The reaction O-Zr(NMe2)3* + H2 → O-ZrH(NMe2)2* + HNMe2 (co-reactant's ligand exchange; following O-H* + Zr(NMe2)4 → O-Zr(NMe2)3* + HNMe2; the grafted Zr is bonded to one O and one OH of the surface) on OH-terminated α-cristobalite SiO₂(101) with 4.9 OH nm⁻² as single silanols (1.63 nm² surface cell) was studied in transition-state theory on rev-vdW-DF2//r²SCAN+rVV10 (remark: r2SCAN+rVV10 missed its lab check on barriers; the products lie above the transition state; the starting surface has a lower form), where its log10 of the pseudo-first-order rate constant (s⁻¹) for reaction of a free site with the gas at 1 Torr and 100 °C equals -8.1, its log10 of the pseudo-first-order rate constant (s⁻¹) for reaction of a free site with the gas at 1 Torr and 200 °C equals -5.5, its log10 of the pseudo-first-order rate constant (s⁻¹) for reaction of a free site with the gas at 1 Torr and 300 °C equals -3.9 and its log10 of the pseudo-first-order rate constant (s⁻¹) for reaction of a free site with the gas at 1 Torr and 400 °C equals -2.7. The etch step Cl2(g) → Cl (on a further Ge) + Cl (on the site's neighbour Ge), with the surface's Ge-Ge and Ge-Ge parted, and Ge-H formed (the first reaction of Cl2 near the Ge-Ge back bond of (*Ge)3GeH) on Ge(111) with a monolayer of H (one on each outermost Ge atom) (1.25 nm² supercell) was studied in transition-state theory on HSE06-D3(BJ)//r²SCAN+rVV10 (remark: r2SCAN+rVV10 missed its lab check on barriers; a lower path may exist; another bond may react more easily; its electronic state is in doubt), where its log₁₀[r(1 Torr, 25 °C)/s⁻¹] for reaction from the gas phase (r per free site) equals -7.8, its log₁₀[r(1 Torr, 250 °C)/s⁻¹] for reaction from the gas phase (r per free site) equals -3.3, its log₁₀[r(1 Torr, 600 °C)/s⁻¹] for reaction from the gas phase (r per free site) equals -0.8, its log₁₀ of the surface reaction rate constant k (s⁻¹) from the adsorbed state at 25 °C equals -1.6, its log₁₀ of the surface reaction rate constant k (s⁻¹) from the adsorbed state at 250 °C equals 4.4 and its log₁₀ of the surface reaction rate constant k (s⁻¹) from the adsorbed state at 600 °C equals 7.6.